Task: estimate the vdW-DF-cx result for YZrZn (space group Cmcm).
Answer: density of states within about 0.4 eV of the Fermi level 0.856 states/eV per atom

Task: estimate the DFT (r2SCAN) result for a neutral Fe-on-Co antisite in FeCo2S4 (space group I41/amd) (28-atom cell).
Answer: density of states within about 0.4 eV of the Fermi level 0.769 states/eV per atom

Q: What does DFT (r2SCAN) give for Co11Pb5 (space group Pm-3m)?
A: The density of states within about 0.4 eV of the Fermi level is 0.695 states/eV per atom, the spin polarisation near the Fermi level is -56.37 %, the largest spin moment on one atom is 2.070 μB and the orbital moment of the most magnetic element is 0.067 μB.

Q: What does DFT (PBEsol) give for oxygen incorporated on the carbon sublattice (O_C) (site 1 of 3) in hexagonal ordered W0.8Mo0.2C (space group P-6m2) (with 5% oxygen)?
A: The density of states within about 0.4 eV of the Fermi level is 0.133 states/eV per atom.

Task: estimate the DFT (PBEsol) result for a neutral tantalum-site vacancy (V_Ta) in orthorhombic TiTaB3 (space group Cmcm) (cell size N_atoms = 50).
Answer: density of states within about 0.4 eV of the Fermi level 0.219 states/eV per atom

Task: estimate the DFT (LDA) result for gallium incorporated on the titanium sublattice (Ga_Ti) in L21 TiCu2Al (with 25% gallium).
Answer: density of states within about 0.4 eV of the Fermi level 0.417 states/eV per atom

Q: What does OFR2 give for a neutral antimony-site vacancy (V_Sb) in tetragonal Au7AgGa2Sb2 (space group I4/mmm) (cell size N_atoms = 24)?
A: The density of states within about 0.4 eV of the Fermi level is 0.388 states/eV per atom.

Q: What does r2SCAN+rVV10 give for manganese incorporated on the copper sublattice (Mn_Cu) in tetragonal Ti2Pt2NiCuAl2 (space group P-4m2) (1 in every 4 substituted)?
A: The density of states within about 0.4 eV of the Fermi level is 0.521 states/eV per atom.

Task: estimate the HSEsol result for tetragonal Pt3Al (space group P4/mbm).
Answer: density of states within about 0.4 eV of the Fermi level 0.390 states/eV per atom

Q: What does DFT (PBEsol) give for rhombohedral Nb3Mo3CoAl (space group R3)?
A: The density of states within about 0.4 eV of the Fermi level is 1.048 states/eV per atom, the spin polarisation near the Fermi level is 0.92 % and the largest spin moment on one atom is 1.010 μB.

Q: What does hybrid DFT (HSE06) give for a neutral ruthenium antisite on the germanium site (Ru_Ge) in orthorhombic YRu2GeC (space group Cmcm) (cell size N_atoms = 30)?
A: The density of states within about 0.4 eV of the Fermi level is 0.360 states/eV per atom.

Task: estimate the GFN1-xTB (tight binding) result for rhombohedral Pt4PdS8 (space group R-3m).
Answer: density of states within about 0.4 eV of the Fermi level 0.251 states/eV per atom